NiGaSn [R-3m], (01-12) surface, no spin
functional: r²SCAN
work function: 4.5 eV

TaCr2 [Fd-3m], (210) surface, no spin
functional: r²SCAN
work function: 4.1 eV

CuPN2 [I-42d], (102) surface
functional: r²SCAN
work function: 5.5 eV

CaPtSn2 [No. 71], (103) face
functional: r²SCAN
work function: 3.8 eV